formula & space group & case & theory & remark & result \\
\hline
CeSi2 (cerium disilicide) & I4_1/amd, #141 & (110) slab, slab thickness = 10.0 Å & r2SCAN+SOC & doubtful: the average over energy may be far from the value at the Fermi level itself, and can even change the other way & average DOS within approximately ±0.2 eV of the Fermi level 1.946 states/eV per atom \\
Sc3Ru2NiSn3 & - & (10-10)-oriented film, ~13 Å thick, indexed on the ordered crystal's axes & HSE06 hybrid DFT & - & average DOS within approximately ±0.2 eV of the Fermi level 0.630 states/eV per atom \\
Zr5In3 & - & (110)-oriented film, thickness ≈ 8 Å, indexed as {101} in the underlying tetragonal cell, Ga substituted for the outermost In & r2SCAN meta-GGA & - & average DOS within approximately ±0.2 eV of the Fermi level 1.259 states/eV per atom \\
Zr2TiVC4 & R3m, #160 & - & DFT-LDA & - & average DOS within approximately ±0.2 eV of the Fermi level 0.329 states/eV per atom \\
Hf2TiVN4 & R-3m, #166 & - & GGA-PBEsol & - & average DOS within approximately ±0.2 eV of the Fermi level 0.472 states/eV per atom; arithmetic mean of the Voigt and Reuss shear moduli 174.2 GPa; Young's modulus (Voigt–Reuss–Hill average) 434.2 GPa; C11 497.4 GPa; C12 160.3 GPa; C13 193.5 GPa \\
Zr3Fe(110) & P4/mmm, #123 & slab thickness = 9.0 Å & r2SCAN meta-GGA & - & average DOS within approximately ±0.2 eV of the Fermi level 1.020 states/eV per atom; spin polarisation in the vicinity of the Fermi level -9.88 % \\
FeCoNi3(001) & Cmcm, #63 & slab thickness = 5.2 Å & r2SCAN meta-GGA & - & average DOS within approximately ±0.2 eV of the Fermi level 0.810 states/eV per atom; spin polarisation in the vicinity of the Fermi level -65.80 %; largest atomic spin magnetic moment 3.290 μ_B \\
1T-niobium ditelluride & - & 2D sheet, layer count 1 & DFT-LDA & - & average DOS within approximately ±0.2 eV of the Fermi level 0.754 states/eV per atom \\
AuAg2SiSe4(100) & I-42m, #121 & slab thickness = 5.8 Å & BEEF-vdW & - & average DOS within approximately ±0.2 eV of the Fermi level 0.851 states/eV per atom \\
AgF & P63/mmc & (10-10) surface, 10.6 Å film & r2SCAN+SOC & - & average DOS within approximately ±0.2 eV of the Fermi level 0.091 states/eV per atom \\
BaCa(100) & P4/nmm, #129 & slab thickness = 9.3 Å & HSE06 hybrid DFT & - & average DOS within approximately ±0.2 eV of the Fermi level 0.980 states/eV per atom \\
Rh5Zn4Si(110) & P4/mmm, #123 & slab thickness = 4.2 Å & r2SCAN meta-GGA & doubtful & average DOS within approximately ±0.2 eV of the Fermi level 0.910 states/eV per atom \\
Co3Pd(10-10) & P6_3/mmc, #194 & slab thickness = 8.9 Å & GGA-PBEsol & - & average DOS within approximately ±0.2 eV of the Fermi level 0.852 states/eV per atom; spin polarisation in the vicinity of the Fermi level -62.44 %; largest atomic spin magnetic moment 1.934 μ_B \\
Co2Ge & Pnma & (100) surface, 4.9 Å film & GGA-PBEsol & - & average DOS within approximately ±0.2 eV of the Fermi level 1.173 states/eV per atom; largest atomic spin magnetic moment 1.594 μ_B \\
MgZnGa & P-6m2, #187 & - & r2SCAN+D3(BJ) & - & average DOS within approximately ±0.2 eV of the Fermi level 0.283 states/eV per atom; average vF 12.19 10⁵ m/s \\
RbMnVBr6 & P312, #149 & - & vdW-DF-cx & - & average DOS within approximately ±0.2 eV of the Fermi level 0.795 states/eV per atom; spin polarisation in the vicinity of the Fermi level 100 %; largest atomic spin magnetic moment 4.545 μ_B \\